crystal & case & method & remark & out-of-plane strain in the film's middle (relative to the bulk at the same in-plane lattice) [%] \\
\hline
short-circuited thin-film capacitor of (001)-oriented P4mm PbZr₀.₅Ti₀.₅O₃ contacted by the LaO planes of two LaNiO₃(001) electrodes & 17 metal-cation planes, (Zr,Ti)O₂-ended, ordered alloy, cubic perovskite LaNiO₃ coherently strained to the film, abrupt and single-domain & r2SCAN+rVV10 & not checked against measurements; the electrode is strained by up to 5.1% & -1.3 \\